Simulation summary

Q: What does PET-OMAD-S (machine-learned potential) give for the (0001) surface of Ta4Nb3 [R-3m] (19.8 Å film)?
A: The surface energy is 2.64 J/m².

Task: estimate the revTPSS result for hexagonal LiBaBi(11-20) [#194] (7.5 Å film) (remark: doubtful: it includes the strain energy of another functional's geometry).
Answer: surface energy 0.67 J/m²

Q: What does SevenNet-l3i5 (machine-learned potential) give for monoclinic CoFe2Se4(010) [#12] (5.2 Å film)?
A: The surface energy is 0.43 J/m².

Q: What does rVV10 give for tetragonal YbGa2Al2(100) [#139] (6.2 Å film) (remark: doubtful: it includes the strain energy of another functional's geometry)?
A: The surface energy is 0.97 J/m².

Q: What does DFT-HSE06 give for the (110) surface of NbMnCoGa [F-43m] (6.2 Å film) (remark: doubtful: it includes the strain energy of another functional's geometry)?
A: The surface energy is 1.09 J/m².

Task: estimate the DFT-r2SCAN result for tetragonal vanadium(III) oxyfluoride(001) [#92] (6.1 Å film).
Answer: surface energy 1.42 J/m²

Task: estimate the MACE-MPA-0 (machine-learned potential) result for the (11-20) surface of V2RhC [R3m] (5.7 Å film).
Answer: surface energy 2.82 J/m²

Q: What does DFT-r2SCAN give for the (10-10) surface of ScAu5 [P-62m] (17.3 Å film)?
A: The surface energy is 1.03 J/m².

Task: estimate the DFT-r2SCAN result for the (11-20) surface of CdGaSbSe [R3m] (6.5 Å film).
Answer: surface energy 0.45 J/m²

Q: What does r2SCAN+SOC give for the (101) surface of Sr2BiF2 [I4/mmm] (11.6 Å film)?
A: The surface energy is 0.68 J/m².

Task: estimate the r2SCAN+D3(BJ) result for monoclinic FrVTe2(001) [#15] (11.3 Å film) (remark: doubtful: it includes the strain energy of another functional's geometry).
Answer: surface energy 0.45 J/m²

Q: What does DFT-r2SCAN give for hexagonal hafnium diboride(10-11) (19.2 Å film)?
A: The surface energy is 3.05 J/m².

Q: What does DFT-r2SCAN give for the (001) surface of Ti5Ru6Al [Immm] (19.3 Å film)?
A: The surface energy is 2.90 J/m².

Task: estimate the DFT-PBEsol result for the (0001) surface of Ta2W2Mo [R-3m] (13.7 Å film).
Answer: surface energy 3.56 J/m²

Q: What does r2SCAN+D3(BJ)-ATM+SOC give for cubic Mg2AuAg(110) [#225] (9.2 Å film)?
A: The surface energy is 1.12 J/m².

Q: What does DFT-HSE06 give for orthorhombic dititanium carbide(100) [#62] (9.9 Å film) (remark: doubtful: it includes the strain energy of another functional's geometry)?
A: The surface energy is 2.87 J/m².